Crystal  Space group  Case  Theory  Remark  Result  observed
Cu3Au-type TiPt3(111) surface  -  film thickness 11.3 Å  DFT (r2SCAN)  -  density of states N(E) averaged over approximately EF ± 0.2 eV 0.431 states/eV per atom  -
CsKH2F4  I422  (100) surface, 14.8 Å film  PBE+D3(BJ)  doubtful: the cells may differ in a second way, such as a distortion that only some of them made, so their differences needn't come from the stated change  electron affinity 1.1 eV  -
magnesium oxide(001) surface  No. 225  film thickness 8.4 Å  WC  -  computed bandgap 3.8 eV  bulk MgO (rock-salt, Fm-3m): band gap 7.8 eV (approximate)
Sc3Al2InN6  No. 8  -  DFT (r2SCAN)  -  me* 0.56 m_e  -
CaF2-type cobalt disilicide(111) surface  -  film thickness 18.4 Å  WC  -  density of states N(E) averaged over approximately EF ± 0.2 eV 0.477 states/eV per atom  -
InAl2BSb4  R3m  (11-20) surface, 10.5 Å film  SevenNet-0 (machine-learned potential)  -  E_surf 0.2 J/m2  -
HfZrTi6N8  No. 10  -  DFT (r2SCAN)  -  formation enthalpy -1.9 eV per atom  -
HfTiN2  P-6m2  -  DFT (PBEsol)  -  incompressibility 281 GPa  -
In5AlAs6  Pmm2  -  DFT (PBEsol)  -  formation enthalpy -0.2 eV per atom  -
Cs6ZnSe4  P63mc  -  DFT (PBE)  -  density 4.192 g/cm^3; mean nearest-neighbour (NN) spacing 3.147 Å; unit-cell parameter a 11.06 Å; unit-cell edge length c 8.820 Å; average bond length from Cs to its 9 closest atoms 3.890 Å  -
CoNiAs2  No. 164  -  DFT (PBE)  -  density of states N(E) averaged over approximately EF ± 0.2 eV 0.690 states/eV per atom; average vF 4.428 10⁵ m/s  -
wurtzite aluminum nitride(10-10) surface  No. 186  film thickness 8.1 Å  HSE06@PBE  -  electron affinity 2.8 eV  AlN (wurtzite, P63mc): electron affinity 1.9 eV (298 K)
C54 TiSi2  Fddd  (001) surface, 8.6 Å film  PET-OMat-S (machine-learned potential)  -  E_surf 1.7 J/m2  -
InGaAlN3  Imm2  neutral In vacancy, 30-atom cell  HSE06@PBE  -  computed largest Eg near the Fermi energy 0.656 eV; computed HOMO-LUMO gap 0.567 eV; total spin moment ms of the cell 3 μB; maximum atom-resolved spin moment 0.234 μB  -
Ba4Nb2O9  P63/m  La substituting for Ba (site 3 of 3), 1 in 8  DFT (PBE)  doubtful: it includes the strain energy of another functional's geometry  energy of substitution -0.3 eV  -
6H-SiC  P63mc  P substituting for Si (site 3 of 3), 1 in 24  HSE03  -  computed largest Eg near the Fermi energy 2.424 eV; computed HOMO-LUMO gap 0.000 eV  undoped SiC (6H, P63mc): band gap 3.02 eV (298 K)
Ca2Br3Cl  No. 6  -  MS2  -  computed bandgap 5.2 eV  -
Li4NiPdAs4(100) surface  No. 12  film thickness 18.9 Å  PW91  -  density of states N(E) averaged over approximately EF ± 0.2 eV 0.202 states/eV per atom  -
thallium bismuth selenide  No. 166  ε_biaxial = +1.2%, strain plane (0001) in the ordered-cell basis  hybrid DFT (HSE06)  -  computed largest Eg near the Fermi energy 0.379 eV; computed HOMO-LUMO gap 0.379 eV  -
zinc-blende GaP  F-43m  -  WC  -  computed bandgap 1.4 eV  band gap 2.27 eV (zincblende, 300 K)
AuCu(100) surface  No. 59  film thickness 7.0 Å  EAM (force field)  -  E_surf 1.6 J/m2  -
mercury(11-20) surface  No. 194  film thickness 16.2 Å  PET-OMat-S (machine-learned potential)  -  E_surf 0.1 J/m2  -
Zn2STe  R3m  neutral S-on-Te antisite, 28-atom cell, from the pure elements  PET-MAD-S 1.6 (machine-learned potential)  -  formation energy E_f -1.0 eV  -
HfSiC2(11-20) surface  No. 160  film thickness 6.6 Å  DFT (r2SCAN)  -  E_surf 1.7 J/m2  -